Simulation summary

We ran HSE06 with spin-orbit coupling on rhombohedral Tl₂PbGeI₆ (space group R3) and found that its spin splitting at the bottom of the conduction band with the HSE06 hybrid functional is 38 meV, its CBM Rashba splitting coefficient calculated with HSE06 is 0.86 eV Å, its fraction of the CBM spin texture along a single axis (HSE06) is 48 %, its overall uniaxial spin fraction at the conduction band minimum in HSE06 is 48 %, its valley splitting at the valence band maximum (HSE06) is 0.000 meV and its HSE06+SOC band gap indirectness (E_dir − Eg) is 0.00 eV.